Calculated properties

interstitial hydrogen close to the interface of m-HfO2(001) with amorphous SiO2, depth of 1.6 Å in amorphous SiO2 from interface 1, 1 O neighbor(s) in charge state +1, 1 Si neighbor(s) in charge state -1 by HISS (remark: one site in one model; includes a wider rearrangement of the stack; the same calculation in HSE06 missed its lab check) => ε(+1/-1) − E_VBM (monoclinic HfO2) 4.99 eV